Computed values

Formula, Symmetry, Functional, Volume per atom [Å³/atom]
titanium platinum silicide (TiPtSi), "F-43m, cubic", DFT-r2SCAN, 17